[HSE06] Ni8BC3 (space group P422) (remark: doubtful: the cell and its end members may not have kept one structure): ΔE_mix vs. I4/mcm Ni₂B and I4/mcm Ni₂C = 23.59 meV per atom